Calculated properties

Ba6ZrSnO2 in P4/mmm, +2% uniaxial strain along [001] | LDA | average volume per atom 31.1 A^3/atom
WSiC$_2$ in P6$_3$mc, hexagonal | WC | calculated electronic band gap 0.00 eV
Pb$_2$TiVS$_6$ in Pmm2, orthorhombic, +1.6% biaxial strain parallel to (001), zero out-of-plane strain | PET-OMat-S (machine-learned potential) (remark: doubtful: it relaxed to a cell whose proportions differ from the given one's by over 8%) | energy difference ΔE with respect to the unstrained lattice 3.840 meV atom⁻¹ | average in-plane stress (σ$_{xx}$ + σ$_{yy}$)/2 (tensile > 0) 1.508 GPa
Mg$_2$TiSiO$_6$ in R3, rhombohedral, -1% [1-100] uniaxial strain | RPBE | average volume per atom 10.0 A^3/atom
PbZnSe$_2$ in P-6m2, hexagonal | r2SCAN+rVV10 | m$_h$* (harmonic average over directions) 1.058 m₀
LiAgCuS$_2$ in C2/m, monoclinic | GGA-PBE | average volume per atom 20.1 A^3/atom
1T-tantalum(IV) selenide | rev-vdW-DF2 | lowest optical phonon frequency at Γ (imaginary shown as negative) 147.1 cm⁻¹
Li$_3$NbTe$_3$S in R3m, rhombohedral | GGA-PBEsol | lowest optical phonon frequency at Γ (imaginary shown as negative) 25.80 cm⁻¹
SnSi$_{11}$ in C2, monoclinic | HSE06@PBE | calculated smallest direct gap 1.186 eV
MgScGaO$_4$ in R3m, rhombohedral, +3% equibiaxial strain in (0001) | mBJ | m$_h$* (harmonic average over directions) 1.635 m₀
YLuO$_3$ in P3m1, trigonal, -2% equibiaxial strain in (11-20) | PET-MAD-S 1.6 (machine-learned potential) | energy difference ΔE with respect to the unstrained lattice 6.611 meV atom⁻¹ | average in-plane stress (σ$_{xx}$ + σ$_{yy}$)/2 (tensile > 0) -4.109 GPa
Cu$_2$NiSn in Pm, monoclinic, +1% [100] uniaxial strain | r²SCAN | near-Fermi-level density of states (DOS, window half-width ≈ 0.2 eV) 0.423 states/eV per atom
RuTiSi$_4$ in R-3m, rhombohedral | PET-OMat-S (machine-learned potential) | formation energy per atom -0.31 eV/atom
CrTiCN in R3m, rhombohedral, +2% biaxial strain parallel to (0001), zero out-of-plane strain | WC (remark: not the ground state) | magnetic moment per atom 0.47 Bohr magnetons per atom
ordered K$_{0.8}$Na$_{0.2}$Cl in C2/m, monoclinic, +2% biaxial strain parallel to (001), zero out-of-plane strain | HSE06@PBE | calculated smallest direct gap 6.141 eV
ordered Ta$_{0.5}$Nb$_{0.5}$VO$_5$ in Amm2, orthorhombic, +2% equibiaxial strain in (001) | GGA-PBE | energy difference ΔE with respect to the unstrained lattice 6.029 meV atom⁻¹ | average in-plane stress (σ$_{xx}$ + σ$_{yy}$)/2 (tensile > 0) 3.325 GPa
ordered Hf$_{0.75}$Zr$_{0.25}$O$_2$ in Pmm2, orthorhombic, +1.6% biaxial strain parallel to (001), zero out-of-plane strain | GGA-PBE | calculated smallest direct gap 4.268 eV
MgZn$_2$In$_2$O$_6$ in R3m, rhombohedral | GGA-PBEsol | electron band mass 0.19 m₀
SnSSe, sheet | HSEsol (remark: doubtful) | E$_{vac}$ − E$_{VBM}$ 6.49 eV
ordered WS$_{0.75}$SeTe$_{0.25}$ in Cm, monoclinic, +1.6% [010] uniaxial strain | rev-vdW-DF2 | calculated smallest direct gap 1.176 eV
ordered AlP$_{0.75}$As$_{0.25}$ in Cm, monoclinic | PET-OMat-S (machine-learned potential) | lowest optical phonon frequency at Γ (imaginary shown as negative) 87.53 cm⁻¹
Ag$_3$CuBr$_4$ in R-3m, rhombohedral | GFN1-xTB (tight binding) | stiffness matrix element C33 74.42 GPa | stiffness matrix element C44 17.95 GPa
hexagonal tungsten mononitride in P-6m2, hexagonal, P = 4 GPa | GGA-PBEsol | lowest optical phonon frequency at Γ (imaginary shown as negative) 482.0 cm⁻¹
ordered Mn$_3$In$_{0.5}$Ga$_{0.5}$C in P4/mmm, tetragonal | SevenNet-0 (machine-learned potential) | formation energy per atom -0.11 eV/atom